Simulation summary

Task: estimate the scalar-relativistic r2SCAN result for an isolated neutral Pd–Sb atom pair (lowest state identified, spin-unrestricted SCF).
Answer: net number of unpaired spins at a separation of 1.6 Å 3, net number of unpaired spins at a separation of 1.8 Å 1, net number of unpaired spins at a separation of 2 Å 1, net number of unpaired spins at a separation of 2.2 Å 3 and net number of unpaired spins at a separation of 2.4 Å 3

Task: estimate the scalar-relativistic Hartree-Fock result for an isolated neutral P–Tc atom pair (lowest state identified, spin-unrestricted SCF) (remark: unlike r2SCAN's).
Answer: net number of unpaired spins at a separation of 0.4 Å 2, net number of unpaired spins at a separation of 0.45 Å 2, net number of unpaired spins at a separation of 0.5 Å 2, net number of unpaired spins at a separation of 1 Å 2, net number of unpaired spins at a separation of 1.2 Å 2 and net number of unpaired spins at a separation of 1.4 Å 4

Q: What does scalar-relativistic CCSD(T) give for an isolated pair of neutral Ti and Sr atoms (lowest electronic state found, spin-unrestricted) (remark: unlike r2SCAN's)?
A: The net number of unpaired spins at a separation of 1.8 Å is 0.00 and the net number of unpaired spins at a separation of 2 Å is 0.00.

Task: estimate the scalar-relativistic r2SCAN result for an isolated neutral Br–Ba atom pair (lowest state identified, spin-unrestricted SCF).
Answer: net number of unpaired spins at a separation of 0.3 Å 1, net number of unpaired spins at a separation of 0.35 Å 1, net number of unpaired spins at a separation of 0.4 Å 1, net number of unpaired spins at a separation of 0.45 Å 1, net number of unpaired spins at a separation of 0.5 Å 1 and net number of unpaired spins at a separation of 0.6 Å 5

Task: estimate the scalar-relativistic MP2 result for an isolated neutral Br–Cs atom pair (lowest state identified, spin-unrestricted SCF) (remark: unlike r2SCAN's).
Answer: net number of unpaired spins at a separation of 1.3 Å 0.00 and net number of unpaired spins at a separation of 1.4 Å 0.00

Q: What does scalar-relativistic r2SCAN give for an isolated neutral Ne–Mg atom pair (lowest state identified, spin-unrestricted SCF)?
A: The net number of unpaired spins at a separation of 0.125 Å is 2, the net number of unpaired spins at a separation of 0.15 Å is 2, the net number of unpaired spins at a separation of 0.2 Å is 2, the net number of unpaired spins at a separation of 0.25 Å is 2, the net number of unpaired spins at a separation of 0.3 Å is 2 and the net number of unpaired spins at a separation of 0.35 Å is 2.